Simulation summary

Task: estimate the HSE06 result for a neutral N self-interstitial (Nᵢ) in NbN (space group No. 189) (calculated in a cell of 36 atoms).
Answer: electronic density of states near the Fermi level (within about 0.4 eV) 0.075 states/eV per atom

Q: What does r²SCAN give for WCo2Al (space group P4/mmm)?
A: The electronic density of states near the Fermi level (within about 0.4 eV) is 0.477 states/eV per atom.

Q: What does r2SCAN+SOC give for the neutral La vacancy (V(La)) in Ba₂La₄As₃N₂ (space group No. 139) (calculated in a cell of 33 atoms)?
A: The electronic density of states near the Fermi level (within about 0.4 eV) is 0.037 states/eV per atom.

Task: estimate the GGA-PBEsol result for an Au-on-Zn substitution (Au(Zn)) in Ti₂ZnSb₃ (space group No. 115) (1 of 4 replaced).
Answer: electronic density of states near the Fermi level (within about 0.4 eV) 0.657 states/eV per atom

Task: estimate the r²SCAN result for a neutral Hf-on-Zr antisite (site 1 of 2) in HfZr2MoC4 (space group R3m) (32-atom cell).
Answer: electronic density of states near the Fermi level (within about 0.4 eV) 0.229 states/eV per atom

Task: estimate the r²SCAN result for a Cl-on-O substitution (Cl(O)) in ScO (space group No. 194) (1 of 18 replaced).
Answer: electronic density of states near the Fermi level (within about 0.4 eV) 0.338 states/eV per atom

Task: estimate the HISS result for IrNi₂Sb₆ (space group No. 162).
Answer: electronic density of states near the Fermi level (within about 0.4 eV) 0.217 states/eV per atom

Q: What does mBEEF give for Ni₂Zr₃Ge₄ (space group No. 12)?
A: The electronic density of states near the Fermi level (within about 0.4 eV) is 0.471 states/eV per atom.

Q: What does GGA-PBEsol give for a neutral Ir-on-Mo antisite (Ir(Mo)) in TaMoIr₂Co₄ (space group No. 38) (calculated in a cell of 32 atoms)?
A: The electronic density of states near the Fermi level (within about 0.4 eV) is 0.907 states/eV per atom, the spin polarization around the Fermi energy is 0.80 %, the total spin moment m_s of the cell is 5.588 μ_B and the maximum atom-resolved spin moment is 0.620 μ_B.

Task: estimate the MGGAC result for a Hf-on-Ta substitution (Hf(Ta)) (next to 4 Ir and 4 Mo) in Ta₄Mo₃Ir (space group No. 47) (Hf doping level: 6.25%).
Answer: electronic density of states near the Fermi level (within about 0.4 eV) 0.529 states/eV per atom

Task: estimate the optB88-vdW result for Pt3In2 (space group P63/mmc) (remark: doubtful).
Answer: electronic density of states near the Fermi level (within about 0.4 eV) 0.226 states/eV per atom

Q: What does TM give for a Ga-on-Pd substitution (Ga(Pd)) in PdNb₂S₄Se₂ (space group No. 12) (1 of 5 replaced)?
A: The electronic density of states near the Fermi level (within about 0.4 eV) is 0.165 states/eV per atom.

Task: estimate the HISS+SOC result for V₃Al (space group No. 223) (remark: doubtful: the run may have ended in a false, metastable or unconverged electronic or spin state).
Answer: electronic density of states near the Fermi level (within about 0.4 eV) 0.826 states/eV per atom

Task: estimate the r²SCAN result for Mo substituting for Fe (next to 4 Fe and 4 Ge) in Fe3Ge (space group Fm-3m) (1 in 24).
Answer: electronic density of states near the Fermi level (within about 0.4 eV) 0.759 states/eV per atom, spin polarization around the Fermi energy -44.26 %, total spin moment m_s of the cell 54.17 μ_B and maximum atom-resolved spin moment 2.780 μ_B

Task: estimate the r2SCAN+rVV10+SOC result for PtNiCu₂Al₆ (space group No. 156) (remark: doubtful).
Answer: electronic density of states near the Fermi level (within about 0.4 eV) 0.186 states/eV per atom

Task: estimate the LDA result for Cu2Ag4ZnO8 (space group I4/mmm).
Answer: electronic density of states near the Fermi level (within about 0.4 eV) 0.464 states/eV per atom

Q: What does r²SCAN give for a substitutional Pd impurity (Pd(Mo)) in Mo (1 of 32 replaced) (remark: doubtful)?
A: The electronic density of states near the Fermi level (within about 0.4 eV) is 0.645 states/eV per atom.

Q: What does rVV10 give for a Bi-on-Te substitution (Bi(Te)) (site 2 of 3) in Ti₂STe₃ (space group No. 6) (1 of 12 replaced)?
A: The electronic density of states near the Fermi level (within about 0.4 eV) is 0.566 states/eV per atom.

Task: estimate the GGA-PBEsol result for the neutral H interstitial (Hᵢ) in Nb₅Cr (space group No. 65) (calculated in a cell of 24 atoms).
Answer: electronic density of states near the Fermi level (within about 0.4 eV) 1.130 states/eV per atom

Q: What does GGA-PBEsol give for Ir₄Rh₄Zn₄AlIn₃ (space group No. 215) (remark: doubtful)?
A: The electronic density of states near the Fermi level (within about 0.4 eV) is 0.348 states/eV per atom.

Q: What does LDA give for the neutral N vacancy (V(N)) in Ti₃AlCN MAX phase (space group No. 164) (calculated in a cell of 48 atoms)?
A: The electronic density of states near the Fermi level (within about 0.4 eV) is 0.442 states/eV per atom.

Q: What does GGA-PBEsol give for Nb₂Ni₂GeSi (space group No. 26)?
A: The electronic density of states near the Fermi level (within about 0.4 eV) is 0.619 states/eV per atom.

Q: What does HSE06 give for the neutral N vacancy (V(N)) in Ti₆N₂O (space group No. 162) (calculated in a cell of 27 atoms)?
A: The electronic density of states near the Fermi level (within about 0.4 eV) is 0.412 states/eV per atom.

Task: estimate the HSE06 result for Ba₃Sc₂O₇ (space group No. 139) (remark: doubtful: a missing or small moment may come from starting with too little spin, or none).
Answer: electronic density of states near the Fermi level (within about 0.4 eV) 0.749 states/eV per atom

Task: estimate the HSE06 result for LuIr₃B₂ (space group No. 191).
Answer: electronic density of states near the Fermi level (within about 0.4 eV) 0.230 states/eV per atom

Task: estimate the GGA-PBEsol result for Sr3Au2In7 (space group C2/m).
Answer: electronic density of states near the Fermi level (within about 0.4 eV) 0.433 states/eV per atom

Task: estimate the r²SCAN result for Fe2Co5Pt (space group R3m).
Answer: electronic density of states near the Fermi level (within about 0.4 eV) 0.800 states/eV per atom, spin polarization around the Fermi energy -66.04 % and maximum atom-resolved spin moment 2.969 μ_B

Task: estimate the r2SCAN+rVV10 result for Nb₂VS₆ (space group No. 8).
Answer: electronic density of states near the Fermi level (within about 0.4 eV) 0.298 states/eV per atom, spin polarization around the Fermi energy -57.22 % and maximum atom-resolved spin moment 1.389 μ_B

Task: estimate the r2SCAN+D3(BJ) result for NbPt3 (space group Pmmn).
Answer: electronic density of states near the Fermi level (within about 0.4 eV) 0.555 states/eV per atom

Q: What does TPSS give for a Bi-on-Si substitution (Bi(Si)) in TaSi₂ (space group No. 153) (1 of 18 replaced)?
A: The electronic density of states near the Fermi level (within about 0.4 eV) is 0.304 states/eV per atom.

Q: What does r²SCAN give for Co₂IrPdSi₂ (space group No. 115)?
A: The electronic density of states near the Fermi level (within about 0.4 eV) is 0.826 states/eV per atom.

Q: What does r²SCAN give for a Pb-on-Sn substitution (Pb(Sn)) in Pd₅SnSe (space group No. 123) (1 of 4 replaced)?
A: The electronic density of states near the Fermi level (within about 0.4 eV) is 0.543 states/eV per atom.